We ran PBEsol on randomly placed interstitial O atoms in Al3Sc in Pm-3m (2.9 per 100 lattice sites) and found that its typical nearest-neighbor distance d(O–O) is 6.05 Å, its typical nearest-neighbor distance from O to Sc is 2.13 Å, its typical nearest-neighbor distance from O to Al is 1.83 Å, its typical nearest-neighbor distance d(Sc–Sc) is 4.03 Å, its typical nearest-neighbor distance from Sc to Al is 2.84 Å and its typical nearest-neighbor distance d(Al–Al) is 2.85 Å.